Computed values

Compound & Space group & System & Method & Remark & Highest zone-center phonon frequency [cm⁻¹] \\
\hline
LaAg & Pm$\bar{3}$m & at the lattice parameters of LaIn & DFT-HSE06 & without LO-TO splitting & 79 \\
MgTiIrRh & F$\bar{4}$3m & - & SevenNet-l3i5 (machine-learned potential) & without LO-TO splitting & 288 \\
wolframite-type ScTaO$_{4}$ & - & +1.5% equibiaxial strain in (010), other strain components zero & SevenNet-0 (machine-learned potential) & without LO-TO splitting & 762 \\
SrMgPtGe$_{2}$ & I$\bar{4}$m2 & - & DFT-HSE06 & without LO-TO splitting & 288 \\
hexagonal close-packed Ti & - & uniaxial strain ∥ [11$\bar{2}$0]: +1%, transverse dimensions constant & DFT (LDA) & without LO-TO splitting & 205 \\
Hg$_{2}$Zn$_{4}$S$_{3}$Se$_{3}$ & P3m1 & +1% strain applied along the [0001] axis & DFT-HSE06 & without LO-TO splitting & 324 \\
Mn2Hg2SeTe3 & P3m1 & - & DFT-r2SCAN & not the ground state; without LO-TO splitting & 193 \\
Y$_{2}$Fe$_{4}$Si$_{3}$Ge & Amm2 & (001)-plane biaxial strain: -2.4% & DFT-r2SCAN & without LO-TO splitting & 447 \\